| Crystal | Case | Functional | Remark | Result |
|---|---|---|---|---|
| Zn_Ga at the Au(001)/GaAs(001) interface | impurity sheet density 0.78×10¹⁴ cm⁻² | r2SCAN | an idealized interface; this method failed its lab check on Si and Ge | segregation energy from bulk GaAs -0.56 eV; ΔΦ_Bn (doped − undoped) 0.00 eV |
| ZrH2 (112) (I4/mmm)/BaMgF4 (010) (Cmc21) interface | - | r2SCAN+rVV10 with HSE06 band edges | this method failed a lab check: a barrier's change between two metals on one substrate | φ_Bn 1.32 eV; φ_Bp 8.15 eV |